Simulation summary

[r2SCAN+rVV10] PtSn5Se4 in I4/mmm: worst-axis ρ_0λ = 55.8 ×10⁻¹⁶ Ω m²
[DFT-r2SCAN] Sc5Cu4Ag in P4/mmm: density of states at the Fermi level = 0.64 per eV per atom
[DFT-r2SCAN] Y₃Fe₂Ge₃ (yttrium iron germanide) in Cmcm: Ge 4p electron count per atom (filled states) = 3.2, Ge 4p-band center vs. E_F (occupied states) = -2.77 eV
[r2SCAN+U] BaEu₂NiO₅ (barium europium nickel oxide) in Immm: ratio of bulk to shear moduli (K/G) = 2.03, compressional wave velocity = 5.41 km/s, sound velocity v_T (shear mode) = 2.95 km/s, mean sound speed = 3.29 km/s, Debye temperature = 404 K, minimum lattice thermal conductivity = 1.1 W/(m K)